formula & space group & functional & energy relative to competing phases [meV per atom] \\
\hline
BaGa$_2$MoS$_6$ & Pc & r2SCAN & 50 \\